hafnium zirconium tin selenide Hf2ZrSnSe8 (P3m1, no. 156), bromine dopant on a selenium site (site 3 of 8), 1 in 24 | r²SCAN+D3(BJ) (remark: doubtful: the moment doesn't fit the electron count, so bands are partly filled on this k-mesh) | net spin moment of the cell 0.565 μB | largest spin moment on one atom 0.082 μB
Fe2Pt3Al (Cmmm), (010) surface, 17.5 Å film | HISS | theoretical band gap 0.00 eV